Computed values

1. H atom transfer from adsorbed CH2CHC to the Si-terminated C54-TiSi2(111) surface, leaving CHCHC*: rev-vdW-DF2 stretched C-H bond length in the TS geometry (bond breaking) 1.72 angstrom, modulus of the imaginary harmonic frequency of the transition structure on a rigid slab 986 cm^-1, net QTAIM charge on the adsorbate in the transition state -2.66 e, ZPE(TS) − ZPE(reactant state) -0.18 eV
2. reaction Ru(C6H6)(chd)* → Ru(cyclo[CH2CHCHCHCHCH])(C6H6)* + H* on Ru(0001) precovered with 1.3 chd per nm², 1.59 nm² cell, chd: 1,3-cyclohexadiene: rev-vdW-DF2 (remark: the search may have missed a lower arrangement of the layer) stretched C-H bond length in the TS geometry (bond breaking) 1.57 angstrom, modulus of the imaginary harmonic frequency of the transition structure on a rigid slab 877 cm^-1, net QTAIM charge on the adsorbate in the transition state -0.15 e, ZPE(TS) − ZPE(reactant state) -0.13 eV
3. loss of one H atom from adsorbed (CH3)3CN to the surface, forming CH3C(CH2)(CH3)N* and H*, on Si-terminated TaSi2(10-12): rev-vdW-DF2 (remark: the surface itself rearranges) stretched C-H bond length in the TS geometry (bond breaking) 1.57 angstrom, modulus of the imaginary harmonic frequency of the transition structure on a rigid slab 1031 cm^-1, net QTAIM charge on the adsorbate in the transition state -1.67 e, ZPE(TS) − ZPE(reactant state) -0.18 eV
4. formation of C* and OH* from CH* and O* on the Rh(211) facet: rev-vdW-DF2 stretched C-H bond length in the TS geometry (bond breaking) 1.35 angstrom, H-O separation at the saddle point for the nascent bond 1.22 angstrom, modulus of the imaginary harmonic frequency of the transition structure on a rigid slab 1385 cm^-1, net QTAIM charge on the adsorbate in the transition state -0.88 e, ZPE(TS) − ZPE(reactant state) -0.10 eV
5. cyclo[CH2CH2CH2CH2CHCH]* + * → cyclo[CH2CH2CH2CHCHCH]* + H* over Mo(110): rev-vdW-DF2 stretched C-H bond length in the TS geometry (bond breaking) 1.55 angstrom, modulus of the imaginary harmonic frequency of the transition structure on a rigid slab 923 cm^-1, net QTAIM charge on the adsorbate in the transition state -0.89 e, ZPE(TS) − ZPE(reactant state) -0.14 eV
6. the reaction CH2C* → CHC* + H* on Ir(111) precovered with 7.8 O per nm², 1.03 nm² cell: rev-vdW-DF2 stretched C-H bond length in the TS geometry (bond breaking) 1.40 angstrom, modulus of the imaginary harmonic frequency of the transition structure on a rigid slab 664 cm^-1, net QTAIM charge on the adsorbate in the transition state -0.25 e, ZPE(TS) − ZPE(reactant state) -0.17 eV
7. surface reaction CH3CH2CH_ads → CH3CH2C_ads + H_ads on Al3Sc(111), Al/Sc termination: rev-vdW-DF2 stretched C-H bond length in the TS geometry (bond breaking) 1.71 angstrom, modulus of the imaginary harmonic frequency of the transition structure on a rigid slab 1008 cm^-1, net QTAIM charge on the adsorbate in the transition state -1.92 e, ZPE(TS) − ZPE(reactant state) -0.17 eV
8. reaction CH2C(O)CH2O* + O* → CH2C(O)CHO* + OH* on the Cu(111) surface: rev-vdW-DF2 stretched C-H bond length in the TS geometry (bond breaking) 1.34 angstrom, H-O separation at the saddle point for the nascent bond 1.30 angstrom, modulus of the imaginary harmonic frequency of the transition structure on a rigid slab 1387 cm^-1, net QTAIM charge on the adsorbate in the transition state -1.74 e, ZPE(TS) − ZPE(reactant state) -0.19 eV
9. CHCHCHC(ads) → CCHCHC(ads) + H(ads) on Al-terminated γ-TiAl(110): rev-vdW-DF2 stretched C-H bond length in the TS geometry (bond breaking) 1.65 angstrom, modulus of the imaginary harmonic frequency of the transition structure on a rigid slab 971 cm^-1, net QTAIM charge on the adsorbate in the transition state -3.88 e, ZPE(TS) − ZPE(reactant state) -0.16 eV
10. the reaction Ta(CH3)* → Ta(CH2)* + H* on Al-terminated Al3Ta(110): rev-vdW-DF2 (remark: the barrier may be too low, as DFT didn't follow the whole path) stretched C-H bond length in the TS geometry (bond breaking) 1.57 angstrom, modulus of the imaginary harmonic frequency of the transition structure on a rigid slab 1073 cm^-1, net QTAIM charge on the adsorbate in the transition state -1.00 e, ZPE(TS) − ZPE(reactant state) -0.12 eV
11. CH2CC* → CHCC* + H* step on the Si-terminated IrSi(011) slab (axes b < a < c): rev-vdW-DF2 stretched C-H bond length in the TS geometry (bond breaking) 1.52 angstrom, modulus of the imaginary harmonic frequency of the transition structure on a rigid slab 1038 cm^-1, net QTAIM charge on the adsorbate in the transition state -1.27 e, ZPE(TS) − ZPE(reactant state) -0.21 eV
12. surface reaction cyclo[CH2CH2CH2CH2CH2CH](ads) → cyclo[CH2CH2CH2CH2CHCH](ads) + H(ads) on tetragonal WSi2(112) (Si termination): rev-vdW-DF2 stretched C-H bond length in the TS geometry (bond breaking) 2.02 angstrom, modulus of the imaginary harmonic frequency of the transition structure on a rigid slab 56 cm^-1, net QTAIM charge on the adsorbate in the transition state -0.54 e, ZPE(TS) − ZPE(reactant state) -0.18 eV